Formula  System  Functional  Remark  Result
amorphous SiO₂ surface bearing 1.4 free OH groups per square nanometer  etch step (*O)SiF3 + HF(g) → *OH + SiF4(g) (HF breaking the last Si-O back bond, with a neighbouring group of the surface as the proton's relay; once the site has reacted with 2 HF), reaction site: Si, initial bonds to F: 1.56, 1.57 and 1.58 Å, to O: 1.59 Å, bond broken: 1.59 Å, cell area: 1.45 nm²  rev-vdW-DF2//r²SCAN+rVV10  r2SCAN+rVV10 missed its lab check on barriers; a lower path may exist; one patch of a glass that a learned potential made; one site of one small amorphous model; the surface is metastable, as it has a lower form  ΔE‡ relative to the adsorbed reactants 1.82 eV; relative TS energy (separated reactants = 0) 1.39 eV; reverse barrier height measured from the adsorbed product state 1.65 eV
amorphous InGaZnO4 of low density (5.53 g/cm³)  O atom (bonded to 2 Ga; 3.89 Å from the defect) at interstitial H (charge -1; as H on metal; nearest metals Zn at 1.7 Å, In at 1.9 Å, Ga at 3.1 Å, Ga at 3.4 Å and Zn at 3.4 Å)  LAK on r²SCAN geometries  such values missed their lab check; a learned potential made the glass; usually not the lowest form at this charge  ¹⁷O C_Q 4.60 MHz
bare Ru(0001)  O atom (bonded to H and C, and to Ru of the surface) of intact adsorbed BuOH, coverage 0.99 per nm²  PBEsol ΔSCF on r²SCAN+rVV10 geometries  not checked against measurements  core-level O 1s binding-energy shift (relative to O bonded to H and C in gaseous BuOH, after adding the adsorbate-free surface's work function) -0.60 eV
gas-phase dissociative ionization e⁻ + BH3(OMe2) → BH2(OMe2)⁺ + H + 2 e⁻  -  r²SCAN-D4//ωB97X-D3(BJ)  not checked against measurements  thermochemical reaction threshold ΔE(0 K) 9.34 eV
bare Si(001)-(2×1) surface, biaxial strain −3.0%  reaction SiH4(g) → SiH3* + H* (dissociative adsorption) at the two atoms of one dimer (bare Si and bare Si), in-plane supercell area 2.22 nm²  HSE06-D3(BJ)//r²SCAN+rVV10  r2SCAN+rVV10 missed its lab check on barriers  forward reaction barrier from the adsorbed state 0.34 eV; saddle-point energy relative to the separated reactants -0.19 eV; reverse barrier height Eb,rev 2.10 eV
amorphous HfO₂ with 6.7 OH per 100 Å² of surface  MoCl5 adsorbed on a full inhibitor layer of aniline (bound by aniline + OH* → C6H6N* + H2O; 4.2 per nm²), less one molecule per cell,, in-plane cell area 1.19 nm²  rev-vdW-DF2//r²SCAN+rVV10  not checked against measurements; includes a rearrangement of the surface; one patch of a glass that a learned potential made  molecular adsorption energy, E(surface + molecule) − E(surface) − E(molecule) -1.16 eV
Mo(110) with half a monolayer of O adsorbed at three-fold hollows in a (2×1) pattern  C atom (in CO; bonded to O, and to 3 Mo of the surface) of reacted tricarbonyl(2,3-dimethylbutadiene)ruthenium (split into C8H10O2Ru (on Mo and O) and CO (on Mo)), adsorbate coverage of 0.89 per nm²  RPBE ΔSCF on r²SCAN+rVV10 geometries  not checked against measurements; other products may be lower  C 1s CLS with the bare-surface work function added, vs. gaseous Ru(dmbd)(CO)₃ (C site bonded to O and Ru) -2.59 eV